Simulation summary

Calculations on cleavage of the MoCl–I bond in gas-phase MoClI with r²SCAN-D4//ωB97X-D3(BJ) (remark: not checked against measurements) yield a bond dissociation energy at 0 K of 2.68 eV.
With ωB97M-V//ωB97X-D3(BJ), we obtain for the gas-phase dissociation InPhCl2 → InPhCl + Cl (remark: not checked against measurements) a bond dissociation energy at 0 K of 3.99 eV.
Calculations on the gas-phase dissociation Zn(MeCp)2 → Zn(MeCp) + MeCp with PBE0-D3(BJ)//ωB97X-D3(BJ) (remark: not checked against measurements) yield a bond dissociation energy at 0 K of 2.43 eV.
Calculations on the gas-phase dissociation Se(OMe)2 → Se(OMe) + OCH3 with B2GP-PLYP-D3(BJ)//ωB97X-D3(BJ) (remark: not checked against measurements) yield a bond dissociation energy at 0 K of 2.40 eV.
Calculations on cleavage of the InBr2(C2H4)–Br bond in gas-phase InBr3(C2H4) with PBE0-D3(BJ)//ωB97X-D3(BJ) (remark: not checked against measurements) yield a bond dissociation energy at 0 K of 3.26 eV.
Calculations on the gas-phase dissociation furan → C4H3O (SMILES [c]1ccoc1) + H with CCSD(T)//ωB97X-D3(BJ) (remark: not checked against measurements) yield a bond dissociation energy at 0 K of 5.12 eV.
Calculations on the gas-phase dissociation SnCl2(NHMe2) → SnCl(NHMe2) + Cl with r²SCAN-D4//ωB97X-D3(BJ) (remark: not checked against measurements) yield a bond dissociation energy at 0 K of 4.19 eV.
With r²SCAN-D4//ωB97X-D3(BJ), we obtain for the gas-phase dissociation FeBr2(CO)2 → FeBr2(CO) + CO (remark: not checked against measurements) a bond dissociation energy at 0 K of 0.83 eV.
With CCSD(T)//ωB97X-D3(BJ), we obtain for the gas-phase dissociation SiH2(OMe)2 → SiH(OMe)2 + H (remark: not checked against measurements) a bond dissociation energy at 0 K of 4.06 eV.
Calculations on the gas-phase dissociation InHEt → InEt + H with r²SCAN-D4//ωB97X-D3(BJ) (remark: not checked against measurements) yield a bond dissociation energy at 0 K of 1.58 eV.
With ωB97M-V//ωB97X-D3(BJ), we obtain for the gas-phase dissociation BH2(OSiMe3) → BH2 + OSiMe3 (remark: not checked against measurements) a bond dissociation energy at 0 K of 6.58 eV.
Calculations on cleavage of the ZrHCl2–H bond in gas-phase ZrH2Cl2 with PBE0-D3(BJ)//ωB97X-D3(BJ) (remark: not checked against measurements) yield a bond dissociation energy at 0 K of 2.87 eV.
With B2GP-PLYP-D3(BJ)//ωB97X-D3(BJ), we obtain for the gas-phase dissociation Si(CH2SiMe3)F3 → SiF3 + CH2SiMe3 (remark: not checked against measurements) a bond dissociation energy at 0 K of 4.36 eV.
With ωB97M-V//ωB97X-D3(BJ), we obtain for the reaction GaH(NH2)(g) → GaH(g) + NH2(g) (remark: not checked against measurements) a bond dissociation energy at 0 K of 2.11 eV.
With CCSD(T)//ωB97X-D3(BJ), we obtain for the dissociation of gaseous HfCl into Hf and Cl atoms (remark: not checked against measurements; an atom's spin-orbit lowering may be too small) a bond dissociation energy at 0 K of 5.11 eV.
With r²SCAN-D4//ωB97X-D3(BJ), we obtain for cleavage of the SnF(OH)–F bond in gas-phase SnF2(OH) (remark: not checked against measurements) a bond dissociation energy at 0 K of 2.90 eV.
Calculations on the gas-phase dissociation Ti(tBu)Cl3 → Ti(tBu)Cl2 + Cl with PBE0-D3(BJ)//ωB97X-D3(BJ) (remark: not checked against measurements) yield a bond dissociation energy at 0 K of 4.24 eV.
With ωB97M-V//ωB97X-D3(BJ), we obtain for the gas-phase fragmentation of W(N2) into atomic tungsten and N2 (remark: not checked against measurements; includes a large, rough spin-orbit shift; a ground state's spin is unsure) a bond dissociation energy at 0 K of 0.74 eV.
Calculations on cleavage of the SiFClI–Br bond in gas-phase SiFClBrI with B2GP-PLYP-D3(BJ)//ωB97X-D3(BJ) (remark: not checked against measurements) yield a bond dissociation energy at 0 K of 3.86 eV.
Calculations on the reaction ScBr2(NH2)(g) → ScBr2(g) + NH2(g) with B2GP-PLYP-D3(BJ)//ωB97X-D3(BJ) (remark: not checked against measurements) yield a bond dissociation energy at 0 K of 4.47 eV.
With r²SCAN-D4//ωB97X-D3(BJ), we obtain for cleavage of the MoCl–O bond in gas-phase MoOCl (remark: not checked against measurements) a bond dissociation energy at 0 K of 6.29 eV.
With B2GP-PLYP-D3(BJ)//ωB97X-D3(BJ), we obtain for cleavage of the BeI–I bond in gas-phase BeI2 (remark: not checked against measurements) a bond dissociation energy at 0 K of 3.91 eV.
With PBE0-D3(BJ)//ωB97X-D3(BJ), we obtain for the gas-phase dissociation TaCl4(OPh) → TaCl3(OPh) + Cl (remark: not checked against measurements) a bond dissociation energy at 0 K of 3.91 eV.
Calculations on the gas-phase dissociation tBuSH → StBu + H (parent molecule: tert-butanethiol) with r²SCAN-D4//ωB97X-D3(BJ) (remark: not checked against measurements) yield a bond dissociation energy at 0 K of 3.61 eV.
Calculations on the gas-phase dissociation SnMe3(dmp) → SnMe3 + dmp (dmp: 3-dimethylaminopropyl) with r²SCAN-D4//ωB97X-D3(BJ) (remark: not checked against measurements) yield a bond dissociation energy at 0 K of 2.60 eV.
With ωB97M-V//ωB97X-D3(BJ), we obtain for the gas-phase dissociation IrCp(N2) → Ir(N2) + Cp (remark: not checked against measurements) a bond dissociation energy at 0 K of 3.46 eV.
Calculations on cleavage of the Sn(NH2)2–F bond in gas-phase SnF(NH2)2 with ωB97M-V//ωB97X-D3(BJ) (remark: not checked against measurements) yield a bond dissociation energy at 0 K of 3.13 eV.
Calculations on cleavage of the GaCl–I bond in gas-phase GaClI with PBE0-D3(BJ)//ωB97X-D3(BJ) (remark: not checked against measurements) yield a bond dissociation energy at 0 K of 1.04 eV.
With r²SCAN-D4//ωB97X-D3(BJ), we obtain for cleavage of the CFCl–F bond in gas-phase CF2Cl (remark: not checked against measurements) a bond dissociation energy at 0 K of 4.25 eV.
With r²SCAN-D4//ωB97X-D3(BJ), we obtain for the gas-phase dissociation AlMe2(CH2tBu) → AlMe2 + CH2tBu (remark: not checked against measurements) a bond dissociation energy at 0 K of 3.08 eV.
Calculations on the gas-phase dissociation GeMe(OH)2 → GeMe(OH) + OH with CCSD(T)//ωB97X-D3(BJ) (remark: not checked against measurements) yield a bond dissociation energy at 0 K of 2.75 eV.
Calculations on cleavage of the HOCH–H bond in gas-phase CH2OH (parent molecule: hydroxymethyl radical) with CCSD(T)//ωB97X-D3(BJ) (remark: not checked against measurements) yield a bond dissociation energy at 0 K of 3.46 eV.